Calculated properties

[SevenNet-l3i5 (machine-learned potential)] NbWAl6 (Cmmm), Sn(Al) defect (site 1 of 3), 1 in 24: ΔE_sub = 1.20 eV
[AM05] PdZnAl4 (I222), Mg(Zn) defect, under -1.2% of biaxial strain in the (100) plane, 1 in 4 (remark: doubtful: it includes the strain energy of another functional's geometry): ΔE_sub = 0.91 eV
[PBE] RuSbAs (Pmn21), Ge(As) defect, under -1% of biaxial strain in the (010) plane (on the ordered crystal's own axes), 1 in 8: ΔE_sub = 0.68 eV
[PET-OMat-S (machine-learned potential)] ZrPtS2Se2 (P3m1), Ta substituting for Zr, 1 in 4 (remark: doubtful: it includes the strain energy of another functional's geometry): ΔE_sub = 1.72 eV